[r2SCAN meta-GGA] Au2Ag3 (space group C2/m): enthalpy of formation = -0.07 eV/atom
[BLYP] KTlCl2(11-20) (space group R3m), 10.8 Å thick: E_vac − E_CBM = 1.67 eV
[r2SCAN meta-GGA] BaTaRhO6(11-20) (space group P312), 7.9 Å thick: E_vac − E_CBM = 5.66 eV
[PBEsol+DMFT] CoPt3 (space group Pm-3m): largest local d moment surviving at long times in the paramagnet = 1.763 μB, instantaneous d-shell moment (maximum over sites) = 1.987 μB